Calculated properties

Q: What does PBE+D3 give for rhombohedral GaBP2 in R3m (ε_biax = +1.6% in the (0001) plane)?
A: The minimum optical phonon frequency ω_min at the Γ point (imaginary modes negative) is 145.5 cm-1.

Q: What does PET-OMat-S (machine-learned potential) give for In3Ga2AlP6 in C2?
A: The minimum optical phonon frequency ω_min at the Γ point (imaginary modes negative) is 73.08 cm-1.

Q: What does PBE give for trigonal LaYO3 in P3m1 ((11-20) in-plane biaxial strain of -3.6%, no out-of-plane cell relaxation)?
A: The minimum optical phonon frequency ω_min at the Γ point (imaginary modes negative) is 126.8 cm-1, the average high-frequency dielectric constant is 4.697 and the isotropically averaged refractive index n(λ → ∞) is 2.167.

Task: estimate the PET-OMAD-S (machine-learned potential) result for cubic CsPbCl3 in Pm-3m (using the CsPbBr3 cell parameters).
Answer: minimum optical phonon frequency ω_min at the Γ point (imaginary modes negative) -46.68 cm-1

Q: What does PBE give for MgCdZnO3 in P3m1 (+3% uniaxial strain along [0001])?
A: The minimum optical phonon frequency ω_min at the Γ point (imaginary modes negative) is 62.10 cm-1.

Q: What does PET-MAD-S 1.6 (machine-learned potential) give for rhombohedral ordered HgS0.5Se0.5 in R-3m?
A: The minimum optical phonon frequency ω_min at the Γ point (imaginary modes negative) is -122.4 cm-1.

Q: What does PET-OMat-S (machine-learned potential) give for monoclinic HfMoO5 in C2/m (uniaxial strain ∥ [100]: -2.4%)?
A: The minimum optical phonon frequency ω_min at the Γ point (imaginary modes negative) is 27.91 cm-1.

Q: What does MACE-MPA-0 (machine-learned potential) give for tetragonal RuIr in P4/mmm ((001) in-plane biaxial strain of +2.25%, no out-of-plane cell relaxation)?
A: The minimum optical phonon frequency ω_min at the Γ point (imaginary modes negative) is 99.53 cm-1.

Task: estimate the PBEsol result for MgPbO2 in P4/nmm (+0.8% uniaxial strain along [001]).
Answer: minimum optical phonon frequency ω_min at the Γ point (imaginary modes negative) -93.76 cm-1 and average high-frequency dielectric constant 4.409

Task: estimate the LDA result for trigonal Ge3C in P3m1.
Answer: minimum optical phonon frequency ω_min at the Γ point (imaginary modes negative) 49.55 cm-1

Task: estimate the CHGNet 0.3.0 (machine-learned potential) result for orthorhombic Ni2GeO4F2 in Pnma.
Answer: minimum optical phonon frequency ω_min at the Γ point (imaginary modes negative) 63.97 cm-1

Q: What does MACE-MPA-0 (machine-learned potential) give for orthorhombic ordered Bi2S1.5Te1.5 in Immm?
A: The minimum optical phonon frequency ω_min at the Γ point (imaginary modes negative) is -123.7 cm-1.